We ran r2SCAN-D4//ωB97X-D3(BJ) on gaseous CMe⁻ (triplet, anion of: methylcarbon) (remark: the singlet is spin-contaminated, so the true gap is probably about twice this) and found that its E(singlet) − E(triplet) is 0.28 eV.